DFT results

Zr2PtNiSi4 (space group Cmc21) by r²SCAN -> maximum first-shell bond length around silicon 3.026 Å
rhombohedral CoPd5 (space group R32), at 12 gigapascals by rSCAN -> magnetization M 0.66 μB per atom
orthorhombic Zr3SnN (space group Cmcm) by HISS -> calculated energy gap 0.00 eV
orthorhombic NbGa2O4 (space group Imma) by PBEsol+DMFT -> calculated energy gap 0.00 eV
tetragonal WCuNi6 (space group P4/mmm) by PET-OMat-S (machine-learned potential) -> formation energy per atom -0.07 eV/atom
orthorhombic CsScSe2 (space group Immm), at 8 gigapascals by rMS-RPBEl -> median optical transition energy 5.457 eV
monoclinic CaCoS2O8 (space group C2/m), spin spiral with a rotation angle of 120° by PBEsol -> magnetization M 0.00 μB per atom
Hf3AuN (space group Pm-3m) by OFR2 -> formation energy per atom -1.04 eV/atom